HSE06 predicts that intermetallic ScZrRuPt (F-43m) (biaxially strained by +2% in the (001) plane, cell otherwise fixed) has a mean density of states in a window of roughly ±0.2 eV centred on E<sub>F</sub> of 0.594 states/eV per atom, a mean Fermi speed of 5.124 10⁵ m/s, a strain-induced change in total energy of 13.08 meV atom⁻¹ and an average in-plane stress (tensile positive) of 5.953 GPa.

HSE06 gives TiIn (P21/m) a mean density of states in a window of roughly ±0.2 eV centred on E<sub>F</sub> of 0.666 states/eV per atom.

r2SCAN predicts that intermetallic CrCu<sub>5</sub> (Cmmm) (remark: not the ground state) has a mean density of states in a window of roughly ±0.2 eV centred on E<sub>F</sub> of 0.402 states/eV per atom, a near-E<sub>F</sub> spin polarization of -4.94 % and a maximum site-projected spin moment of 3.543 μ_B.

WC gives ordered Ta<sub>0.5</sub>Nb<sub>0.5</sub>Mo (P4/mmm) a mean density of states in a window of roughly ±0.2 eV centred on E<sub>F</sub> of 0.593 states/eV per atom and a mean Fermi speed of 7.408 10⁵ m/s.